Calculated properties

An O atom (bonded to 1 In and 2 Ga; 2.77 Å from the defect) at an O vacancy holding one H (charge -1; as H on metal; the missing O was bonded to 1 Ga and 2 Zn; nearest metals Ga at 1.8 Å, Zn at 2.1 Å, Zn at 2.6 Å, In at 2.9 Å and Ga at 3.1 Å) in low-density amorphous InGaZnO4 (5.53 g/cm³) was studied in LAK on r²SCAN geometries (remark: such values missed their lab check; a learned potential made the glass; the structure isn't a minimum in HSE06; it may ionize in a larger cell; metals trap two of the electrons, and in HSE06 such forms are almost never as stable as charge +1; includes a lasting rearrangement of the glass), where its ¹⁷O quadrupole coupling constant (C_Q) equals 4.50 MHz.